Calculated properties

| Crystal | Case | Method | Remark | 0 K thermochemical threshold energy [eV] |
|---|---|---|---|---|
| the gas-phase dissociative electron attachment e⁻ + GeCl2(CO) → GeCl2⁻ + CO | - | CCSD(T)//ωB97X-D3(BJ) | not checked against measurements | -1.34 |
| Cl-atom loss on electron ionization of gaseous BiCl3 (products: BiCl2⁺ + Cl + 2 e⁻) | - | ωB97M-V//ωB97X-D3(BJ) | not checked against measurements | 11.43 |
| gas-phase dissociative electron attachment e⁻ + Zr(OMe)3(SMe) → Zr(OMe)3 + SMe⁻ | - | ωB97M-V//ωB97X-D3(BJ) | not checked against measurements | 1.83 |
| gas-phase dissociative electron attachment e⁻ + BCl(OiPr) → BCl⁻ + OiPr | - | PBE0-D3(BJ)//ωB97X-D3(BJ) | not checked against measurements | 4.26 |
| gas-phase dissociative electron attachment e⁻ + CH2SiMe3 → SiMe3⁻ + CH2 | parent molecule: trimethylsilylmethyl radical | PBE0-D3(BJ)//ωB97X-D3(BJ) | not checked against measurements | 3.53 |
| the gas-phase dissociative electron attachment e⁻ + As(tBu)Cl2 → As(tBu)Cl⁻ + Cl | - | PBE0-D3(BJ)//ωB97X-D3(BJ) | not checked against measurements | 2.09 |
| Rh(CO)3⁻ + SiH3 channel of dissociative attachment to Rh(SiH3)(CO)3 in the gas phase | - | r²SCAN-D4//ωB97X-D3(BJ) | not checked against measurements | 0.18 |
| gas-phase ion-pair formation e⁻ + FeCp → Fe⁺ + Cp⁻ + e⁻ | - | CCSD(T)//ωB97X-D3(BJ) | not checked against measurements; a ground state's spin is unsure | 8.78 |
| the gas-phase dissociative ionization e⁻ + SiFCl3 → SiFCl2⁺ + Cl + 2 e⁻ | - | B2GP-PLYP-D3(BJ)//ωB97X-D3(BJ) | not checked against measurements | 12.85 |
| the gas-phase ion-pair formation e⁻ + Ta(SiH3)F4 → Ta(SiH3)F3⁺ + F⁻ + e⁻ | - | PBE0-D3(BJ)//ωB97X-D3(BJ) | not checked against measurements | 9.86 |
| gas-phase dissociative electron attachment e⁻ + MgH(tBu) → MgH + tBu⁻ | - | B2GP-PLYP-D3(BJ)//ωB97X-D3(BJ) | not checked against measurements | 2.15 |
| EI fragmentation pathway RuS + e⁻ → Ru⁺ + S + 2e⁻ (gas phase) | - | CCSD(T)//ωB97X-D3(BJ) | not checked against measurements; a large triples correction; includes a large, rough spin-orbit shift; an atom's spin-orbit lowering may be too small | 11.20 |
| electron-impact fragmentation of AsHF2 gas into the cation AsHF⁺ and the atomic anion F⁻ | - | PBE0-D3(BJ)//ωB97X-D3(BJ) | not checked against measurements | 10.60 |
| the gas-phase ion-pair formation e⁻ + HfHF2 → HfHF⁺ + F⁻ + e⁻ | - | CCSD(T)//ωB97X-D3(BJ) | not checked against measurements | 10.87 |
| dissociative (e,2e) ionization of gas-phase Sc(OH)3 to OH⁺ and neutral Sc(OH)2 | - | ωB97M-V//ωB97X-D3(BJ) | not checked against measurements | 18.40 |
| gas-phase dissociative electron attachment e⁻ + MnCp → Mn + Cp⁻ | - | PBE0-D3(BJ)//ωB97X-D3(BJ) | not checked against measurements | 0.86 |
| the gas-phase dissociative ionization e⁻ + W(CO)5(OH2) → W(CO)4(OH2) + CO⁺ + 2 e⁻ | - | B2GP-PLYP-D3(BJ)//ωB97X-D3(BJ) | not checked against measurements | 15.77 |
| OH⁻ + CoF fragmentation channel in DEA to gaseous CoF(OH) | - | PBE0-D3(BJ)//ωB97X-D3(BJ) | not checked against measurements; a ground state's spin is unsure | 2.62 |
| gas-phase dissociative ionization e⁻ + CoMe(CO)3 → Co(CO)3⁺ + CH3 + 2 e⁻ | - | B2GP-PLYP-D3(BJ)//ωB97X-D3(BJ) | not checked against measurements; a ground state's spin is unsure | 9.88 |
| gas-phase dissociative electron attachment e⁻ + IrCp(C2H4) → Ir(C2H4) + Cp⁻ | - | PBE0-D3(BJ)//ωB97X-D3(BJ) | not checked against measurements | 2.15 |
| gas-phase dissociative electron attachment e⁻ + BH(OMe)2 → B(OMe)2 + H⁻ | - | PBE0-D3(BJ)//ωB97X-D3(BJ) | not checked against measurements | 3.77 |
| the gas-phase dissociative electron attachment e⁻ + Pt(MeCp)Me2 → PtMe2 + MeCp⁻ | - | r²SCAN-D4//ωB97X-D3(BJ) | not checked against measurements | 0.72 |
| gas-phase ion-pair formation e⁻ + GeMe3(NSi2H6) → GeMe3⁺ + NSi2H6⁻ + e⁻ | - | PBE0-D3(BJ)//ωB97X-D3(BJ) | not checked against measurements | 7.45 |
| electron-induced loss of a singly charged oxygen cation from gas-phase SO2I2 leaving neutral SOI2 and 2 free electrons | - | r²SCAN-D4//ωB97X-D3(BJ) | not checked against measurements | 17.76 |
| the gas-phase dissociative ionization e⁻ + TaHCl3 → TaCl3⁺ + H + 2 e⁻ | - | PBE0-D3(BJ)//ωB97X-D3(BJ) | not checked against measurements | 10.31 |
| Al(AsH3)⁻ + Cl dissociation channel of electron attachment to an isolated AlCl(AsH3) molecule | - | CCSD(T)//ωB97X-D3(BJ) | not checked against measurements | 4.49 |
| gas-phase dissociative ionization e⁻ + SiH2(NHtBu)2 → SiH(NHtBu)2 + H⁺ + 2 e⁻ | - | ωB97M-V//ωB97X-D3(BJ) | not checked against measurements | 17.48 |
| the gas-phase dissociative ionization e⁻ + Si(NMe2)(OMe)3 → Si(NMe2)(OMe)2⁺ + OCH3 + 2 e⁻ | - | B2GP-PLYP-D3(BJ)//ωB97X-D3(BJ) | not checked against measurements | 10.77 |
| gas-phase dissociative electron attachment e⁻ + HfCp2 → HfCp⁻ + Cp | - | PBE0-D3(BJ)//ωB97X-D3(BJ) | not checked against measurements; a ground state's spin is unsure | 4.15 |
| electron-impact fragmentation of NiHF gas into the cation NiF⁺ and the atomic anion H⁻ | - | B2GP-PLYP-D3(BJ)//ωB97X-D3(BJ) | not checked against measurements | 11.45 |
| the gas-phase dissociative ionization e⁻ + BF(NH3) → B(NH3) + F⁺ + 2 e⁻ | - | PBE0-D3(BJ)//ωB97X-D3(BJ) | not checked against measurements | 24.44 |
| gas-phase dissociative electron attachment e⁻ + Ru(chd)(CO) → Ru(CO)⁻ + chd | chd: 1,3-cyclohexadiene | B2GP-PLYP-D3(BJ)//ωB97X-D3(BJ) | not checked against measurements; spin-contaminated | 1.90 |